DFT results

Task: estimate the LAK result for HgMgSe2(110) surface [I-42d] (film 10.6 angstroms in thickness) (remark: doubtful: it includes the strain energy of another functional's geometry).
Answer: E_surf 0.38 J m⁻²

Task: estimate the r2SCAN+SOC result for the (100) surface of LaAg2Zn2 [I4/mmm] (6.4 Å film).
Answer: E_surf 0.99 J m⁻²